GW (G0W0 from PBE) predicts that Ga3PAs2 [Imm2] has a calculated Eg (direct) of 1.744 eV.